{"formula": "Zr4NiZn", "sg": "I422", "xc": "DFT-r2SCAN", "DOS at EF [per eV per atom]": 1.14}
{"formula": "In2HfMg", "sg": "P4/mmm", "xc": "DFT-r2SCAN", "DOS at EF [per eV per atom]": 0.44}
{"formula": "Tl3Ce3InS8", "sg": "R-3m", "xc": "r2SCAN+rVV10", "DOS at EF [per eV per atom]": 0.98}
{"formula": "CaAg4Al2", "sg": "I4/mmm", "xc": "DFT-r2SCAN", "DOS at EF [per eV per atom]": 0.29}
{"formula": "In3PtPd2Zr3", "sg": "P-62m", "xc": "DFT-r2SCAN", "DOS at EF [per eV per atom]": 0.32}
{"formula": "Pt4Co", "sg": "R-3m", "xc": "DFT-r2SCAN", "DOS at EF [per eV per atom]": 1.14}
{"formula": "MoV3Cs2F12", "sg": "R-3m", "xc": "r2SCAN+U", "DOS at EF [per eV per atom]": 0.11}
{"formula": "RhV12Si3", "sg": "Pmmm", "xc": "DFT-r2SCAN", "DOS at EF [per eV per atom]": 0.91}
{"formula": "Ta2CrHg2Se6", "sg": "C2/m", "xc": "r2SCAN+rVV10", "DOS at EF [per eV per atom]": 0.22}
{"formula": "SnAuMg4", "sg": "R-3m", "xc": "DFT-r2SCAN", "DOS at EF [per eV per atom]": 0.37}
{"formula": "Cr3WV2", "sg": "Cmmm", "xc": "DFT-r2SCAN", "DOS at EF [per eV per atom]": 0.73}
{"formula": "Ga2AuMg6", "sg": "P-62m", "xc": "DFT-r2SCAN", "DOS at EF [per eV per atom]": 0.35}
{"formula": "Cr3Si-type OsMo3", "xc": "DFT-r2SCAN", "DOS at EF [per eV per atom]": 0.91}
{"formula": "AlAu8Mg2", "sg": "Immm", "xc": "DFT-r2SCAN", "DOS at EF [per eV per atom]": 0.27}
{"formula": "Bi2Pt6P", "sg": "C2/m", "xc": "DFT-r2SCAN", "DOS at EF [per eV per atom]": 0.68}
{"formula": "ZnPt3Y4", "sg": "Pmm2", "xc": "DFT-r2SCAN", "DOS at EF [per eV per atom]": 0.57}
{"formula": "Bi4PtPd3", "sg": "Cm", "xc": "DFT-r2SCAN", "DOS at EF [per eV per atom]": 0.42}
{"formula": "Rh2CoLaB", "sg": "P4/mmm", "xc": "DFT-r2SCAN", "DOS at EF [per eV per atom]": 0.28}
{"formula": "Cu3SiSeS3", "sg": "Cm", "xc": "DFT-r2SCAN", "DOS at EF [per eV per atom]": 0.78}
{"formula": "Al3Pd12Hf", "sg": "P4/mmm", "xc": "DFT-r2SCAN", "DOS at EF [per eV per atom]": 0.62}
{"formula": "Fe4ScP12", "sg": "Im-3", "xc": "DFT-r2SCAN", "DOS at EF [per eV per atom]": 0.37}
{"formula": "AlNiZr2", "sg": "P21/m", "xc": "DFT-r2SCAN", "DOS at EF [per eV per atom]": 0.70}
{"formula": "Al9CaSr2", "sg": "R-3m", "xc": "DFT-r2SCAN", "DOS at EF [per eV per atom]": 0.41}
{"formula": "PtRu2V", "sg": "P4/mmm", "xc": "DFT-r2SCAN", "DOS at EF [per eV per atom]": 0.78}
{"formula": "Fe2TaSc", "sg": "P4/mmm", "xc": "DFT-r2SCAN", "DOS at EF [per eV per atom]": 0.31}
{"formula": "PdNi3TiZrHfAs4", "sg": "Pm", "xc": "DFT-r2SCAN", "DOS at EF [per eV per atom]": 0.15}
{"formula": "Sn3CuTi12", "sg": "Pmmm", "xc": "DFT-r2SCAN", "DOS at EF [per eV per atom]": 0.98}
{"formula": "Hf9Mo4P", "sg": "P63/mmc", "xc": "DFT-r2SCAN", "DOS at EF [per eV per atom]": 0.57}
{"formula": "In3Mg2Li", "sg": "Cmmm", "xc": "DFT-r2SCAN", "DOS at EF [per eV per atom]": 0.32}
{"formula": "Pt6PdCo2", "sg": "C2/m", "xc": "DFT-r2SCAN", "DOS at EF [per eV per atom]": 0.90}
{"formula": "Sn2PaTl2S6", "sg": "C2/m", "xc": "r2SCAN+rVV10", "DOS at EF [per eV per atom]": 0.47}
{"formula": "GaSc3S2", "sg": "Immm", "xc": "DFT-r2SCAN", "DOS at EF [per eV per atom]": 0.19}